[DFT-LDA] yttrium scandium sulfide (YScS2) in P4/mmm: density of states within about 0.4 eV of the Fermi energy = 0.483 states/eV per atom, shear modulus (VRH average) = 54.96 GPa, polycrystalline Young's modulus (Hill) = 141.8 GPa, largest normal-mode wavenumber at the simulation cell's Brillouin-zone center = 356.2 1/cm, mixing energy relative to ScS and YS in the Fm-3m structure = 44.34 meV atom⁻¹, VRH Poisson's ratio = 0.290
[SevenNet-l3i5 (machine-learned potential)] ordered MgS0.25Te0.5Se0.25 in Pm: transverse wave speed cT in a polycrystalline solid = 2.288 km s⁻¹, Debye characteristic temperature from elastic data = 246.6 K
[hybrid DFT (HSE06)] titanium zirconium silicide (TiZr2Si2) in P4/mbm: density of states within about 0.2 eV of the Fermi energy = 0.646 states/eV per atom
[PET-OMAD-S+D3(BJ) (machine-learned potential)] Na2HgBr2Cl2 in Cmmm: atomic volume = 25 A^3/atom
[SevenNet-0 (machine-learned potential)] scandium copper nickel boride (ScCu2NiB) in P4/mmm: minimum optical phonon frequency ω_min at the Γ point (imaginary modes negative) = -157.1 1/cm
[DFT (PBEsol)] intermetallic Ba2MgIn3 in Cm, +0.75% biaxial strain parallel to (001): minimum optical phonon frequency ω_min at the Γ point (imaginary modes negative) = 57.62 1/cm
[PET-MAD-S 1.6 (machine-learned potential)] FrCs4HBr4 in I4/m, ε_[100] = +1.5%, uniaxial (remark: without LO-TO splitting): highest-frequency Γ mode without LO–TO splitting = 392 1/cm
[DFT (r2SCAN)] Ba3Hf2O7 in I4/mmm, +0.75% biaxial strain in the (100) plane: total (electronic + ionic) dielectric constant = 32